Calculated properties

AlN(0001), with OH on three in four of the top Al atoms and H2O on the rest, 1.00 nm² cell by r2SCAN+rVV10 (remark: the polar slab has an unscreened field) => valence band maximum of the slab's upper half relative to vacuum -6.90 eV, lowest unoccupied state in the upper half of the slab, referenced to the vacuum level -1.67 eV